Q: What does r2SCAN meta-GGA give for MgCd2GeO4 (P3m1)?
A: The density of electronic states g(E) within roughly 0.2 eV on either side of the Fermi level is 0.108 states/eV per atom.

Task: estimate the LAK result for tetragonal Sr2ZrSnO6 (P4/mbm, #127).
Answer: m_e* 0.39 m_0

Q: What does r²SCAN+D3(BJ) give for rhombohedral MgZnO2 (R-3m, #166)?
A: The calculated bandgap is 3.37 eV.
In the lab, Mg0.5Zn0.5O (alloy) shows a band gap of 4.5 eV (film).

Q: What does DFT (PBE) give for tetragonal AgBiGe2P4 (I-4, #82)?
A: The mean atomic volume is 24.0 Å³/atom.